compound; case; theory; remark; lattice thermal conductivity κL at 300 K in the mass-only approximation for defect scattering [W/mK]
4H-carborundum; Sn at the C position (Sn(C)), polytype 4H, site C_h, q = +1, unpaired electrons: 1, N_def = 1E20 cm^-3, carrier scattering excluded, direction-averaged; r2SCAN + T-matrix and Boltzmann transport; "this method missed its lab check on dopants that give free carriers; leaves out scattering by the defect's spin or reorientation; rough, as its electronic state depends on the k-points"; 157